Calculated properties

PBE+D3(BJ) run on ScB2N3 (P-6m2, No. 187) finished: atomic volume = 11.3 Å³ per atom
rev-vdW-DF2 run on SnGeSb4Te8 (C2/m), +1% biaxial strain in the (100) plane (remark: doubtful: the gap is so narrow that the bands may be crossed or inverted) finished: theoretical band gap E_g = 0.09 eV
GGA-PBEsol run on CdHgZn2S4 (P3m1, No. 156) finished: m_e* = 0.11 m₀
GGA-PBEsol run on Y2GeSiO7 (Cm, No. 8), +2% uniaxial strain along [001], other dimensions held finished: strain energy per atom = 2.673 meV/atom, uniaxial stress (+ tensile, − compressive) = 3.561 GPa